{"formula": "Sc/W co-doped tetragonal ZrO2 (P42/nmc) with 6.25% Sc and 3.12% W on the cation sites", "case": "stress-free, one quasi-random Zr29Sc2WO64 cell", "xc": "r2SCAN+rVV10", "effective coordination number of oxygen": 3.2, "average bond length l_av of O [Å]": 2.134}
{"formula": "Y,P-codoped polar orthorhombic HfO2 (Pca2₁) with 3.12% Y and 3.12% P on the cation sites", "case": "stress-free, one quasi-random Hf30YPO64 cell", "xc": "r2SCAN+rVV10", "effective coordination number of oxygen": 3.2, "average bond length l_av of O [Å]": 2.090}
{"formula": "Zn0.67Mg0.33O with 12.5% cation-site In doping compensated by 6.25% cation-site vacancies in the layered-hexagonal (h-BN-type) phase, layers held planar", "case": "stress-free, one quasi-random Zn23Mg16In6O48 cell", "xc": "r2SCAN+rVV10", "effective coordination number of oxygen": 4.3, "average bond length l_av of O [Å]": 2.041}
{"formula": "antipolar orthorhombic (Pbca) Hf0.5Zr0.5O2 with Gd on 6.25% of the cation sites and compensating vacancies on 1.56% of the O sites", "case": "clamped to the polar phase's (001) plane at +2% biaxial strain, in its own lowest orientation, one quasi-random Hf15Zr15Gd2O63 cell", "xc": "r2SCAN+rVV10", "effective coordination number of oxygen": 3.4, "average bond length l_av of O [Å]": 2.155}